formula; space group; system; method; density of electronic states g(E) within roughly 0.2 eV on either side of the Fermi level [states/eV per atom]
CaPd2Sn; -; (001) film, about 11 Å thick (on the ordered crystal's own axes), with Mg for the outermost Ca; HSE12; 0.298
tetragonal Ni6SbTe2; I4mm, no. 107; -; BEEF-vdW; 0.682